Calculated properties

orthorhombic HgSr2F6 [Immm] was studied in r²SCAN (remark: doubtful), where its reciprocal of the direction-averaged inverse hole effective mass equals 3.392 m_e.

CdAsO2Cl [P21/m] was studied in r²SCAN+D4, where its reciprocal of the direction-averaged inverse hole effective mass equals 1.477 m_e.